DFT results

When gadolinium(III) oxide (space group P-4m2) is calculated with MACE-MPA-0 (machine-learned potential), the relative energy E<sub>rel</sub> (reference: Ia-3 structure) is 218.7 meV per atom.